Compound & Symmetry & Functional & Result & experimental value \\
\hline
BaY2NiO5 & Immm & r2SCAN+U & magnetic moment 0.00 μB per atom & - \\
rock salt yttrium(III) phosphide & No. 225 & r2SCAN+rVV10 & density 4.38 g/cm³; energy above competing phases -271 meV/atom; cohesive energy 5.83 eV/atom; states at Fermi level 0.08 per eV per atom & density 4.388 g/cm³ (X-ray), cohesive energy 1051 kJ/mol (heats of formation) \\
Li$_{5}$Fe$_{7}$O$_{12}$ & No. 5 & r2SCAN+U & volume 9.1 Å³ per atom & - \\
SrMg$_{2}$As$_{2}$ & No. 164 & r2SCAN+rVV10 & magnetic moment 0.00 μB per atom & - \\
Ti$_{3}$GaC$_{2}$ MAX phase & - & DFT (r2SCAN) & volume 12.5 Å³ per atom & - \\
YCdPb & P-62m & DFT (r2SCAN) & formation energy -0.39 eV per atom & - \\
BaGa$_{2}$SiSe$_{6}$ & No. 1 & HSEsol & volume 25.8 Å³ per atom & - \\
In$_{2}$GeS & No. 122 & r2SCAN+rVV10 & lattice thermal conductivity along a at 300 K by the Boltzmann equation in r2SCAN 8.57 W/(m K); lattice thermal conductivity along b at 300 K by the Boltzmann equation in r2SCAN 8.57 W/(m K); lattice thermal conductivity along c at 300 K by the Boltzmann equation in r2SCAN 8.00 W/(m K); free path beyond which half of the heat is carried at 300 K by the Boltzmann equation in r2SCAN 116.2 nm; mean lattice thermal conductivity with one isotope of each element at 300 K by the Boltzmann equation in r2SCAN 8.49 W/(m K); share of the heat-carrying phonons' scattering that is by four-phonon collisions at 300 K by the Boltzmann equation in r2SCAN 23.3 % & - \\